{"formula": "Sn3Ge2Si", "sg": "P3m1, no. 156", "xc": "DFT-LDA", "remark": "without LO-TO splitting", "top optical phonon [cm⁻¹]": 345}